Within a dielectric-dependent hybrid + spin-orbit coupling, BiScO3/Ba0.5Sr0.5HfO3 on Ba0.5Sr0.5HfO3(001) (remark: this method failed a lab check: barrier for electrons) is found to have a conduction band offset of Ba0.5Sr0.5HfO3 with respect to BiScO3 of 1.589 eV. Within a dielectric-dependent hybrid + spin-orbit coupling, Ba0.5Pb0.5TiO3/NaNbO3, pseudomorphic on KTaO3(001) (remark: this method failed a lab check: barrier for electrons) is found to have a conduction band offset of NaNbO3 with respect to Ba0.5Pb0.5TiO3 of -0.126 eV. In0.3125Ga0.6875As0.25Sb0.75/GaSb, pseudomorphic on GaSb(001) was studied in HSE06 + spin-orbit coupling, where its conduction band offset of GaSb with respect to In0.3125Ga0.6875As0.25Sb0.75 equals 0.351 eV, its valence band offset of In0.3125Ga0.6875As0.25Sb0.75 with respect to GaSb equals -0.075 eV, its calculated bandgap of In0.3125Ga0.6875As0.25Sb0.75 equals 0.313 eV and its calculated bandgap of GaSb equals 0.589 eV. In0.4375Al0.125Ga0.4375P/Zn0.625Mg0.375Se on GaAs(110) was studied in HSE06 + spin-orbit coupling (remark: this method failed a lab check: barrier for electrons), where its conduction band offset of Zn0.625Mg0.375Se with respect to In0.4375Al0.125Ga0.4375P equals -0.123 eV.